Computed values

| compound | symmetry | case | method | remark | result | lab value |
|---|---|---|---|---|---|---|
| W | Im-3m | - | PBEsol | - | electronic density of states near the Fermi level (within about 0.2 eV) 0.450 states/eV per atom; Fermi velocity averaged over the Fermi surface 8.246 10⁵ m/s; shear modulus (VRH average) 157.0 GPa; Hill Young's modulus E_H 405.9 GPa; elastic stiffness c11 548.1 GPa; elastic stiffness c12 215.3 GPa | shear modulus 161 GPa (approximate value), Young's modulus 390 GPa (fibre, tensile), C11 523.3 GPa (single crystal, 300 K, adiabatic), C12 203 GPa (bcc, single crystal) |
| ZnGeN2 | P-6m2 | - | LDA | - | electronic density of states near the Fermi level (within about 0.2 eV) 0.388 states/eV per atom; Fermi velocity averaged over the Fermi surface 3.411 10⁵ m/s | - |
| Al1 La6 Mg1 | P4/mmm | - | r2SCAN+D3(BJ)-ATM | - | electronic density of states near the Fermi level (within about 0.2 eV) 1.232 states/eV per atom | - |
| RuIrCo | Imm2 | -0.8% uniaxial strain along [001] | PBE | - | electronic density of states near the Fermi level (within about 0.2 eV) 1.135 states/eV per atom; Fermi velocity averaged over the Fermi surface 3.835 10⁵ m/s; spin polarization near E_F -19.34 %; largest local magnetic moment (spin contribution) 0.935 Bohr magnetons; E_strain 1.321 meV atom⁻¹; axial stress under uniaxial loading (tensile positive) -3.956 GPa | - |
| Ag1 Mo2 Pt1 | Pmm2 | uniaxially strained by +1% along [001] | PBE | - | electronic density of states near the Fermi level (within about 0.2 eV) 0.627 states/eV per atom; Fermi velocity averaged over the Fermi surface 3.676 10⁵ m/s; E_strain 1.301 meV atom⁻¹; axial stress under uniaxial loading (tensile positive) 2.654 GPa | - |
| Hf3InN4 | Pm-3m | - | PBE | - | electronic density of states near the Fermi level (within about 0.2 eV) 0.288 states/eV per atom | - |
| As1 Hg2 I1 | R-3m | - | MS2 | - | electronic density of states near the Fermi level (within about 0.2 eV) 0.414 states/eV per atom; Fermi velocity averaged over the Fermi surface 6.199 10⁵ m/s | - |
| As2 Co1 Mn1 Sr1 | I-4m2 | -0.8% equibiaxial strain in (001) | RPBE | doubtful | electronic density of states near the Fermi level (within about 0.2 eV) 0.703 states/eV per atom; spin polarization near E_F -29.47 %; largest local magnetic moment (spin contribution) 2.117 Bohr magnetons | - |
| Sn2PbSi | R3m | on the lattice of Sn2GeSi | LDA | - | electronic density of states near the Fermi level (within about 0.2 eV) 0.144 states/eV per atom | - |
| PtNi3 | P2/m | - | PBE | - | electronic density of states near the Fermi level (within about 0.2 eV) 1.399 states/eV per atom; Fermi velocity averaged over the Fermi surface 2.775 10⁵ m/s; spin polarization near E_F -56.69 %; largest local magnetic moment (spin contribution) 0.699 Bohr magnetons | - |
| Ni1 Pt1 | Pm-3m | under 1.5 GPa | PBEsol+SOC | - | electronic density of states near the Fermi level (within about 0.2 eV) 1.589 states/eV per atom; Fermi velocity averaged over the Fermi surface 2.916 10⁵ m/s | - |
| WVN2 | P63/mmc | - | PBE | - | electronic density of states near the Fermi level (within about 0.2 eV) 0.278 states/eV per atom | - |